Computed values

At the PBE+D3(BJ) level, berndtite (SnS₂) [P3̄m1] shows an energy relative to the P63mc structure of -1.18 meV/atom.
At the r2SCAN level, SiC [P6̄m2] (remark: doubtful: it includes the strain energy of another functional's geometry) shows an energy relative to the P63mc structure of 1461 meV/atom.